{"compound": "SrRh3Sn2", "space_group": "P6mm, hexagonal", "method": "HSE", "calculated band gap [eV]": 0.00}
{"compound": "Ta2CdCl6", "space_group": "C2/m, monoclinic", "method": "rVV10", "calculated band gap [eV]": 0.00}
{"compound": "Ag2CdZn3Ga2S8", "space_group": "P1, triclinic", "method": "B1WC", "calculated band gap [eV]": 2.55}
{"compound": "Tl4O4ClFI2", "space_group": "Fmm2", "method": "HSE06+D3(BJ)", "remark": "doubtful", "calculated band gap [eV]": 0.44}
{"compound": "ilmenite NiTiO3", "space_group": "R-3, rhombohedral", "system": "ε_[1-100] = +4.5%, uniaxial", "method": "r2SCAN0", "remark": "not the ground state", "calculated band gap [eV]": 5.48}
{"compound": "CdHg4Se5", "space_group": "Imm2, orthorhombic", "method": "r²SCAN", "calculated band gap [eV]": 0.00}
{"compound": "Sc2InGaN4", "space_group": "Cmmm, orthorhombic", "method": "HSE", "calculated band gap [eV]": 1.54}
{"compound": "SiGe", "space_group": "P3m1, trigonal", "system": "pressure: 3 GPa", "method": "GW (G₀W₀@PBEsol)", "calculated band gap [eV]": 0.91, "experimental value": "Si0.5Ge0.5 (alloy, amorphous): optical gap = 1.45 eV (film, hydrogenated a-Si,Ge:H, about 50 at.% Ge, glow discharge, Tauc plot)"}
{"compound": "Sr3Al2O6", "space_group": "I4/mmm", "system": "+1.6% biaxial strain in the (001) plane, other dimensions held", "method": "B3PW91", "calculated band gap [eV]": 3.88, "experimental value": "unstrained Sr3Al2O6 (Pa-3): band gap = 6.3 eV"}
{"compound": "CuSc2O", "space_group": "R3m, rhombohedral", "system": "+3% equibiaxial strain in (0001)", "method": "LDA", "calculated band gap [eV]": 0.00}
{"compound": "Pb2Sn2SeTe3", "space_group": "R3m, rhombohedral", "system": "-0.5% equibiaxial strain in (0001)", "method": "HSE", "calculated band gap [eV]": 0.67}
{"compound": "CdCN2", "space_group": "R-3m", "system": "+3% shear strain between [0001] and [11-20]", "method": "GGA-PBEsol", "calculated band gap [eV]": 2.16}
{"compound": "Cu2MgSiSe2Te2", "space_group": "Fmm2", "method": "HSE12+SOC", "calculated band gap [eV]": 1.73}
{"compound": "TiMoGe", "space_group": "Pmm2, orthorhombic", "system": "in the TiNbGe lattice", "method": "r²SCAN", "calculated band gap [eV]": 0.00}
{"compound": "GaBAs2", "space_group": "P3m1, trigonal", "system": "+1.2% equibiaxial strain in (0001)", "method": "HSE", "calculated band gap [eV]": 0.79}
{"compound": "Na2Li2CaP2", "space_group": "R-3m, rhombohedral", "system": "in the Na2Li2SrP2 lattice", "method": "HSE", "calculated band gap [eV]": 1.68}